With GFN1-xTB (tight binding), we obtain for ordered Sn$_{0.25}$Si$_{0.25}$Ge$_{0.5}$ (space group No. 156) (+2% (0001) biaxial strain) (remark: without LO-TO splitting) an ω$_{max}$(Γ) of 295 cm^-1.
Calculations on delta-WN with r²SCAN+rVV10 yield a calculated energy gap of 0.00 eV.
Calculations on Ruddlesden-Popper Sr$_2$SnO$_4$ (space group No. 139) with PBEsol yield an ε$_s$ of 29.8.
Calculations on MgZn$_2$O$_3$ (space group No. 8) (+2.4% (100) biaxial strain) with LDA yield a harmonic average of the effective mass of holes over crystal directions of 0.679 m_e.
With PBEsol, we obtain for InGa2Al2Sb5 (space group Imm2) a lattice parameter a of 4.397 angstrom, a cell parameter along the b axis of 4.401 angstrom, a lattice constant c of 31.04 angstrom, a calculated density of 5.070 g/cc, a mean distance to the closest neighbouring atom of 2.678 angstrom and a min. Sb–1NN distance of 2.658 angstrom.
Calculations on a sheet of Ge2NCl with HSE06@PBE yield a calculated smallest direct gap of 1.824 eV.
With revTPSS, we obtain for La$_3$Y$_3$TaNbS$_{14}$ (space group No. 1) (remark: doubtful) an average electron effective mass of 1.40 m_e.
With PET-OMAD-S (machine-learned potential), we obtain for Hf$_2$TiNbN$_4$ (space group No. 160) (+2% (0001) biaxial strain) a total energy per atom referenced to zero strain of 8.690 meV per atom and an average in-plane normal stress (+ tensile, − compressive) of 6.422 GPa.